1. hafnium zirconate (Cmmm, no. 65), Ta on the Zr site: r²SCAN (remark: this charge state isn't settled) shortest Ta–O bond length, q = -2 2.00 Å, distance of the Ta atom from the lattice site, charge -2 0.24 Å, shortest Ta–O bond length, q = -3 1.98 Å, distance of the Ta atom from the lattice site, charge -3 0.26 Å
2. romarchite (tin(II) oxide), Ta at an interstitial site: r2SCAN+rVV10 (remark: this charge state isn't settled) shortest Ta–O bond length, q = +1 1.97 Å
3. tetragonal lead(II) titanate (P4mm, no. 99), Ta on the Ti site: r²SCAN shortest Ta–O bond length, q = 0 1.85 Å, distance of the Ta atom from the lattice site, charge 0 0.15 Å
4. anatase (titanium(IV) oxide), Ta on the Ti site: DD-RSH-CAM shortest Ta–O bond length, q = +1 1.95 Å, distance of the Ta atom from the lattice site, charge +1 0.00 Å